First-principles data

When gas-phase dissociative attachment (e + C2HF5 → CHF2 + CF3⁻) (parent molecule: pentafluoroethane) is calculated with r²SCAN-D4//ωB97X-D3(BJ) (remark: not checked against measurements), the thermochemical threshold energy at 0 K is 2.21 eV. When [0001](10-10) slip in cadmium(II) sulfide (P63mc) (between atomic planes 2.40 Å apart) is calculated with HSE06 on r²SCAN geometries (remark: not checked against measurements; a relaxation didn't converge; the crystal came apart on this path, so it's no barrier to slip), the unstable stacking fault energy (relaxed only along the normal) is 1088 mJ/m². When dissociative electron ionisation of an isolated CHF2CF2CH2F molecule into CH2FCF2⁺, neutral CHF2 and 2 outgoing electrons (parent molecule: 1,1,2,2,3-pentafluoropropane) is calculated with PBE0-D3(BJ)//ωB97X-D3(BJ), the thermochemical threshold energy at 0 K is 12.03 eV. We ran HISS on near-interfacial V_O defect with one Cl atom added, a-SiO2 on a-InGaZnO4 (0.7 Å into the amorphous InGaZnO4 from interface 2) (remark: one site in one model; not checked against measurements) and found that its binding energy (positive if bound) relative to a free Cl atom (charge +1 before and after) is 3.25 eV.